Computed values

short-circuited Ag/BaTiO3/Ag heterostructure (tetragonal P4mm film, all layers (001)-oriented), 16 cation planes thick, ending in TiO2 below and BaO above, fcc Ag strained to fit the film, abrupt single-domain model, polarized toward the top interface, at the interface that the polarization points toward
functional: r²SCAN+rVV10
remark: not checked against measurements
areal density of contacts from the film's Ba to the electrode's Ag: 31.8 per nm²
shortest length of contacts from the film's Ba to the electrode's Ag: 3.33 Å
mean length of contacts from the film's Ba to the electrode's Ag: 4.06 Å